Computed values

At the PBEsol on rescaled r2SCAN geometries level, one Br atom captured by the C monovacancy in WC (tungsten carbide) (P-6m2) (remark: not checked against measurements; the small cell strains the interstitial, raising its energy) shows a log10 of the vacancy-to-host-atom ratio at which half of the bromine is trapped at 100 °C of -100.5, a log10 of the vacancy-to-host-atom ratio at which half of the bromine is trapped at 400 °C of -55.5 and a log10 of the vacancy-to-host-atom ratio at which half of the bromine is trapped at 800 °C of -34.5.
At the r2SCAN+rVV10 on rescaled r2SCAN geometries level, one Br atom captured by the Mo monovacancy in MoN (molybdenum mononitride) (Pnma) (remark: not checked against measurements; the small cell strains the interstitial, raising its energy; the small cell strains the trapped impurity, raising its energy) shows a log10 of the vacancy-to-host-atom ratio at which half of the bromine is trapped at 100 °C of -34.6, a log10 of the vacancy-to-host-atom ratio at which half of the bromine is trapped at 400 °C of -19.3 and a log10 of the vacancy-to-host-atom ratio at which half of the bromine is trapped at 800 °C of -12.2.